Simulation summary

| Compound | Symmetry | Method | Result |
|---|---|---|---|
| C6H14ClNO5 | P21 | r2SCAN+rVV10 | electron density of states mass 3.8 m_e; effective density of conduction states at 300 K 1.9e+20 per cm³; distance to the next conduction band 0.19 eV; hole mass 17 m_e; hole density of states mass 17 m_e; effective density of valence states at 300 K 1.7e+21 per cm³ |
| GaHfRh2 | P4/mmm | r²SCAN | volume 15.3 Å³/atom |